Simulation summary

Crystal	Theory	Remark	Result
amorphous Si0.53Ca0.47O1.19N0.23	r2SCAN with HSE06's shift	a learned potential made the glass	theoretical Tauc optical gap 5.40 eV; index of refraction at 633 nm 1.711
amorphous Ge33Se67	r2SCAN with HSE06's shift	a learned potential made the glass; this method failed a lab check: Tauc gap, between like materials	theoretical Tauc optical gap 1.39 eV
amorphous Ge26Si10S64 (at.%)	a learned potential	-	ρ 2.432 g cm⁻³; number density 34.69 atoms/nm³; mean coordination number 2.699
amorphous (HfO2)0.57(SiO2)0.23(WO3)0.2	r2SCAN with HSE06's shift	a learned potential made the glass	theoretical Tauc optical gap 4.35 eV; index of refraction at 633 nm 1.875
amorphous Ge11Si25Te64 (at.%)	r2SCAN+rVV10	a learned potential made the glass	ρ 4.607 g cm⁻³; Young's modulus 18.8 GPa; mean coordination number 2.74; mean nearest-neighbour bond distance 2.569 Å; energy of formation from the elements 0.0275 eV/atom
amorphous (Al2O3)0.482(Ta2O5)0.272(SiO2)0.246	r2SCAN	a learned potential made the glass	theoretical energy gap including band tails 3.95 eV
amorphous Sb16As14Ge6S64	r2SCAN+rVV10	a learned potential made the glass	ρ 3.383 g cm⁻³; Young's modulus 18.2 GPa; mean coordination number 2.47; mean nearest-neighbour bond distance 2.351 Å; energy of formation from the elements -0.154 eV/atom
amorphous (Ga2O3)0.227(SnO2)0.405(ZnO)0.368	r2SCAN	a learned potential made the glass	static dielectric constant 13.6
amorphous (In2O3)0.316(SiO2)0.395(SnO2)0.289	r2SCAN	a learned potential made the glass	static dielectric constant 11.2
amorphous (Al2O3)0.25(MgO)0.475(HfO2)0.275	r2SCAN with HSE06's shift	a learned potential made the glass	theoretical Tauc optical gap 5.57 eV; index of refraction at 633 nm 1.785
amorphous In64Mg22Sn14 oxide	r2SCAN+rVV10	a learned potential made the glass	ρ 6.160 g cm⁻³; Young's modulus 115 GPa; mean number of nearest neighbours around a cation 5.45; mean nearest-neighbour bond distance 2.121 Å; energy of formation from the elements -1.98 eV/atom
amorphous HfO2–SiO2–ZrO2 (62 mol% HfO2, 27 mol% SiO2, 11 mol% ZrO2)	r2SCAN with HSE06's shift	a learned potential made the glass	theoretical Tauc optical gap 5.63 eV; index of refraction at 633 nm 1.940
amorphous C64B31H5 (2.621 g/cm3)	r2SCAN+rVV10	a learned potential made the glass	Young's modulus 402 GPa; mean coordination number 3.86; mean nearest-neighbour bond distance 1.579 Å; energy of formation from the elements 0.448 eV/atom; hydrostatic pressure P 6.7 GPa
amorphous Al57Ta43 oxide	r2SCAN with HSE06's shift	a learned potential made the glass	theoretical Tauc optical gap 4.90 eV; index of refraction at 633 nm 1.913
amorphous Si0.36Sc0.28Al0.26Ti0.1O1.15N0.38	a learned potential	-	ρ 3.119 g cm⁻³; number density 81.71 atoms/nm³; mean cation co-ordination number 4.674
amorphous Si66N34 (2.338 g/cm3)	r2SCAN with HSE06's shift	a learned potential made the glass; this method failed a lab check: refractive index	index of refraction at 633 nm 3.126
amorphous Zn50In40Sn10 oxide	r2SCAN with HSE06's shift	a learned potential made the glass	index of refraction at 633 nm 2.128
amorphous Ge9Si10As27Se54 (at.%)	r2SCAN with HSE06's shift	a learned potential made the glass; this method failed a lab check: Tauc gap, between like materials	theoretical Tauc optical gap 1.69 eV
amorphous (HfO2)0.675(Al2O3)0.325	r2SCAN	a learned potential made the glass	static dielectric constant 15.3
amorphous (In2O3)0.527(SnO2)0.29(WO3)0.107(MgO)0.076	r2SCAN+rVV10	a learned potential made the glass	ρ 6.638 g cm⁻³; Young's modulus 102 GPa; mean number of nearest neighbours around a cation 5.61; mean nearest-neighbour bond distance 2.109 Å; energy of formation from the elements -1.86 eV/atom
amorphous (Al2O3)0.408(SiO2)0.521(HfO2)0.07	r2SCAN	a learned potential made the glass	static dielectric constant 6.60
amorphous Ge39Te13Se48 (at.%)	r2SCAN with HSE06's shift	a learned potential made the glass; this method failed a lab check: Tauc gap, between like materials	theoretical Tauc optical gap 1.03 eV
amorphous Si63H19N18 at 2.310 g/cm³	r2SCAN+rVV10	a learned potential made the glass	Young's modulus 112 GPa; mean coordination number 3.77; mean nearest-neighbour bond distance 2.124 Å; energy of formation from the elements -0.160 eV/atom; hydrostatic pressure P 1.3 GPa
amorphous Ge34Te33S33 (at.%)	r2SCAN+rVV10	a learned potential made the glass	ρ 4.249 g cm⁻³; Young's modulus 20.7 GPa; mean coordination number 2.67; mean nearest-neighbour bond distance 2.442 Å; energy of formation from the elements -0.111 eV/atom